DFT results

1. Ga2SnTe4 (space group C2/m, #12), constrained to the Ga2GeTe4 lattice: DFT (r2SCAN) (remark: doubtful: this method may have relaxed the cell to another structure than the given one) lowest q = 0 optical phonon frequency ν_opt (minus sign if imaginary) 28.15 1/cm